When Cu2CdO4 (Fd-3m) is calculated with r²SCAN, the mean atomic volume is 11.2 Å3/atom. We ran r²SCAN on the NaTiC2N4 (21-34) surface (R-3m, rhombohedral) and found that its γ_surf is 0.48 J/m^2. When AlGaNi2S5 (R3m, rhombohedral) is calculated with r2SCAN+rVV10, the mean atomic volume is 18.1 Å3/atom. When AgNbSiS4 (R-3m) is calculated with r2SCAN+rVV10, the mean atomic volume is 18.2 Å3/atom. When YNiCoO4 (P-1) is calculated with r2SCAN+U, the ΔEf is -2.14 eV per atom. When YBiIrSe5 (P-3m1) is calculated with r2SCAN+rVV10, the magnetic moment is 0.00 Bohr magnetons per atom. We ran r2SCAN+rVV10 on PbTiO4 (Pbca) and found that its mean atomic volume is 12.0 Å3/atom. When MnCu3O4 (Cc, monoclinic) is calculated with r2SCAN+U, the ΔEf is -1.05 eV per atom. We ran r²SCAN on TiY2N2 (P4/nmm, tetragonal) and found that its mean atomic volume is 15.6 Å3/atom. We ran r²SCAN on the InV6Sb (210) surface (Pm-3, cubic) and found that its γ_surf is 1.97 J/m^2. We ran r2SCAN+rVV10 on LiAt (Fm-3m, cubic) and found that its relative energy of the zinc-blende phase is 10 meV per atom. When Bi2AlNd (P21/c, monoclinic) is calculated with r2SCAN+rVV10 (remark: 4f moments left out), the magnetic moment is 0.00 Bohr magnetons per atom. When Sc2Te3 (R-3, rhombohedral) is calculated with r2SCAN+rVV10, the ΔEf is -1.44 eV per atom. We ran r²SCAN on LiScMg2Cr4Si4 (Pm) and found that its density ρ is 3.44 g/cm3, its energy above the lowest-energy combination of other phases is 118 meV per atom, its atomization energy per atom is 3.68 eV per atom and its total density of states (TDOS) at EF is 0.28 per eV per atom. When Sc2SiTe5 (C2/m, monoclinic) is calculated with r2SCAN+rVV10, the ΔEf is -0.92 eV per atom. We ran diffusion Monte Carlo on cohesion (with LDA's fixed nodes) on B4O5S (C2, monoclinic) and found that its DMC atomization energy per atom is 6.32 eV per atom. We ran r²SCAN on AlMn3Hf2 (P63/mmc, hexagonal) (no spin) and found that its density ρ is 10.53 g/cm3, its atomization energy per atom is 4.46 eV per atom and its total density of states (TDOS) at EF is 0.549 per eV per atom. When LiPN2 (Pna21, orthorhombic) (temperature: 300) is calculated with Boltzmann equation in the hybrid HSE06, the average lattice thermal conductivity at room temperature from the Boltzmann transport equation (HSE06) is 46.06 W m-1 K-1, the lattice thermal conductivity along the least conductive direction at room temperature (BTE, HSE06) is 41.48 W m-1 K-1, the ratio of largest to smallest principal lattice thermal conductivity at room temperature from the phonon Boltzmann equation at the HSE06 level is 1.20, the avg. phonon linewidth/frequency (300 K, BTE, HSE06) is 0.47 % and the κC/(κP + κC) at room temperature (phonon BTE, HSE06) is 0.81 %. We ran r²SCAN on the R-Nb2O5 (001) surface (C2/m, monoclinic) and found that its γ_surf is 0.62 J/m^2. When Nb3Te5 (C2/m, monoclinic) is calculated with r2SCAN+rVV10, the largest atomic magnetic moment is 0.97 μB, the saturation magnetisation μ_0M_s is 0.00 T, the abs((N_↑ − N_↓)/(N_↑ + N_↓)) at EF is 0.00 % and the energy of the lowest non-ferromagnetic order relative to the ferromagnetic state is -29.5 meV per magnetic atom. When V2Fe4Si5 (Ibam) is calculated with r²SCAN (remark: the magnetic order is undecided), the largest atomic magnetic moment is 1.67 μB, the saturation magnetisation μ_0M_s is 0.32 T, the abs((N_↑ − N_↓)/(N_↑ + N_↓)) at EF is 25 % and the energy of the lowest non-ferromagnetic order relative to the ferromagnetic state is -1 meV per magnetic atom. When NaMgSb (F-43m) is calculated with r2SCAN, for one domain at 0 K, the absolute c-axis piezoelectric strain coefficient d33 is 0.0 pC/N. When Ga3MnAc (Pm-3m, cubic) is calculated with SCAN, the density ρ is 7.72 g/cm3 and the total density of states (TDOS) at EF is 0.26 per eV per atom. We ran r²SCAN on CuNi2Si2 (Cmcm, orthorhombic) and found that its mean atomic volume is 11.5 Å3/atom. We ran r²SCAN on Rh5Co4Zr (P4/m, tetragonal) and found that its rigidity modulus is 84 GPa and its Young's modulus (Y) is 223 GPa. When Mo3Ag2Si5 (P4/nmm) is calculated with r²SCAN, the energy above the lowest-energy combination of other phases is 47 meV per atom and the total density of states (TDOS) at EF is 0.18 per eV per atom. When WAlO5 (P-421m, tetragonal) is calculated with r2SCAN+rVV10, the density ρ is 6.03 g/cm3, the energy above the lowest-energy combination of other phases is 108 meV per atom, the atomization energy per atom is 6.20 eV per atom and the total density of states (TDOS) at EF is 0.21 per eV per atom. We ran r2SCAN+rVV10 on CrSiTeO7 (P-1, triclinic) and found that its density ρ is 4.28 g/cm3, its energy above the lowest-energy combination of other phases is 96 meV per atom and its atomization energy per atom is 5.01 eV per atom. When GeNb2O7 (P-1) is calculated with r2SCAN+rVV10, the mean atomic volume is 10.3 Å3/atom. When Mo2BeZnN4 (P3m1, trigonal) is calculated with r²SCAN, the ΔEf is -0.66 eV per atom. When Ba2La4Al3Ti2WO18 (P-3) is calculated with HSE06, the mean atomic volume is 11.8 Å3/atom. We ran r²SCAN on Mn2CuK2HS4 (C2/m, monoclinic) and found that its mean atomic volume is 20.7 Å3/atom.